We ran r2SCAN+rVV10 on the (100) surface of PaCl4 (space group I41/amd) (ending in Cl over PaCl2) and found that its sphere-integrated magnetisation of the outermost protactinium atoms is 0.87 Bohr magnetons.